Simulation summary

V_O–H complex near the a-Al2O3/a-SiO2 interface, 1.2 Å into the amorphous Al2O3 from interface 1; HISS (remark: one site in one model; a metastable level in HSE06; the glass itself may hold the carrier; the same calculation in HSE06 missed its lab check); transition level above valence band of amorphous Al2O3 (+1/0): 5.91 eV